DFT results

Calculations on WMoTe4 (Cmm2, no. 35) with rVV10 yield a calculated band-gap energy of 0.81 eV.
Calculations on the (100) surface of In3SbTe2 (Immm) (8.6 Å film) with DFT (LDA) (remark: doubtful: it includes the strain energy of another functional's geometry) yield an E_surf of 0.51 J/m².
With PBEsol+SOC, we obtain for K2Pd3Te4 (Fmmm, no. 69) a volume per atom of 28.9 Å³ per atom.
Calculations on the (1 0 1) facet of Ti3Pd2 (P4/mmm, no. 123) (d_slab = 11.2 Å) with rMS-RPBEl yield a calculated band-gap energy of 0.00 eV.